First-principles data

compound  space group  case  theory  result
BeCd2HgTe4  I-42m, No. 121  -  MACE-MPA-0 (machine-learned potential)  Θ_D (elastic) 165.2 K
AmBi  R-3m, No. 166  point defect Pb_Bi, sublattice concentration 1/14  HSE06  density of states within about 0.4 eV of the Fermi energy 0.740 states/eV per atom; total spin magnetic moment of the cell 0.000 μB; maximum local spin moment 6.540 μB